Simulation summary

Compound  Case  Method  Remark  Result
the reaction HfF* → Hf* + F* on Si-terminated HfSi(210) (axes b < c < a)  -  harmonic transition-state theory on r2SCAN+rVV10//rev-vdW-DF2  the same calculation in rev-vdW-DF2 missed its lab check on barriers  log10 k_fwd (s⁻¹) at 200 °C -4.7; log10 k_fwd (s⁻¹) at 300 °C -1.7; log10 k_fwd (s⁻¹) at 400 °C 0.3; log10 of the reverse rate coefficient in s⁻¹ per surface site at 300 °C, for unit coverages of the reacting species 8.3
(Zn, Ge)-codoped w-AlN with Zn on 25% and Ge on 25% of cation sites  stress-free, one quasi-random Al24Zn12Ge12N48 cell, uniform polarization reversal through the layered hexagonal structure  DFT-LDA  not checked against measurements  ferroelectric switching barrier 350.3 meV per formula unit; ΔE between final and initial polarization states, E_final − E_initial, with dopants kept on their original sites 6.8 meV per formula unit; ½ΔP on switching, c-axis component 138.2 μC/cm²
amorphous ternary oxide containing gallium and zinc in a mole ratio of 5 to 1  O atom (bonded to 3 Ga; to 3 Ga and 1 Zn without the defect; 2.03 Å from the defect) at an O vacancy (charge 0; the missing O was bonded to 3 Ga; nearest metals Ga at 1.5 Å, Ga at 1.7 Å, Ga at 2.4 Å, Ga at 3.1 Å and Ga at 3.4 Å)  LAK on r2SCAN geometries  such values missed their lab check; a learned potential made the glass  ¹⁷O quadrupole coupling constant (C_Q) 5.10 MHz
the reaction Hf(NH2)Cp2Cl2* → Hf(HCl)Cp2(NH)Cl* on Hf/N-terminated HfN(100)  -  RPBE//rev-vdW-DF2  this method puts whole depositions too far uphill; an adsorbate's ring lies on the surface, and has nearly left its metal  reaction energy with each species adsorbed separately 1.93 eV
a single Pt adatom on diamond(111), with one H on each top C atom  -  r2SCAN+rVV10  it has partly or wholly broken a bond of the surface  d_min(adatom–H) at the lowest-energy adsorption site 1.52 Å; vertical adatom height in the most favourable adsorption site, referenced to the clean surface's outermost atom 0.89 Å; q_Bader at the most stable adsorption site -0.06 e; absolute value of the Hirshfeld-projected spin moment on the adatom, most stable site 0.00 Bohr magnetons
film of Hf0.5Zr0.5O2 on SiO2-covered Si(001)  Zr atom (bonded to 6 O at 2.03 to 2.28 Å and 1 H at 2.05 Å; bonded to the added H; 5.0 Å into the amorphous Hf0.5Zr0.5O2 from the SiO2/Hf0.5Zr0.5O2 interface nearest the channel's upper face) at interstitial H (charge -1; 4.7 Å into the amorphous Hf0.5Zr0.5O2 from the SiO2/Hf0.5Zr0.5O2 interface nearest the channel's lower face) in a stack  HSE06 ΔSCF  atoms' shifts narrowly missed their lab check; one small model of the interface; without the defect, a final state kept from drawing electrons into an empty level; a final state kept from drawing electrons into an empty level  defect-induced shift in the Zr 3d binding energy of the same atom -0.43 eV
B substituting for Nb in amorphous Ni60Nb40  mean over sites  RPBE on r2SCAN geometries  not checked against measurements; a learned potential made the glass; only 2 sites gave a value  formation energy of the substitutional atom, bulk B and Nb references 1.23 eV
gaseous IrOCl3  name: trichlorooxoiridium  G0W0@ωB97X-D3(BJ)//ωB97X-D3(BJ)  not checked against measurements  binding energy of occupied level 7 counted down from the HOMO, degenerate levels counted once 16.3 eV; binding energy of occupied level 8 counted down from the HOMO, degenerate levels counted once 16.6 eV; binding energy of occupied level 9 counted down from the HOMO, degenerate levels counted once 25.6 eV; binding energy of occupied level 10 counted down from the HOMO, degenerate levels counted once 30.7 eV
reaction of GeH(SiH3)2–OH (model compound for SiGe) with HF and the H3O⁺ ion that cleaves the Ge–O linkage in water  3 further explicit waters, etchant at 1 mol/L, its parts already together, associative path  PBE0-D3(BJ)/SMD//B3LYP-D4  this method missed its lab check; a structure keeps a stray imaginary mode  Gibbs free energy of the reactant complex relative to the separated reactants at 25 °C 12.2 kJ/mol
(0001)-oriented β-Si3N4 with 6.0 NH2 and 6.0 NH surface species per nm²  band of the bend of CH bonded to two C and Ru (the 6th highest in wavenumber of 7 such; 2 modes per cell) at the reacting site after the step Ru(chd)(CO)3 → Ru(chd)(CO)2* + CO (chd = 1,3-cyclohexadiene), 1.5 nm² cell  rev-vdW-DF2  not checked against measurements; the product may have lower forms  IR band intensity per simulation cell (electric field along the surface normal) 1.5 km/mol
lanthanum interstitial in amorphous TaB2  relaxed from the largest voids, mean over sites  r2SCAN meta-GGA  this method missed its lab check; a learned potential made the glass; other atoms move most in some hops; single hops understate the barrier to diffusion  lowest single-hop migration barrier 4.16 eV; insertion energy at the transition state of the easiest hop, with respect to bulk La 7.45 eV
lanthanum interstitial in amorphous Si4O5N2  charge +2, Fermi level at mid-gap, mean over cells' lowest sites  PBEsol on r2SCAN geometries  not checked against measurements; a learned potential made the glass; charge or spin leaves the guest in some cells  solution energy referenced to bulk La -0.74 eV; solution energy relative to a free La atom -5.49 eV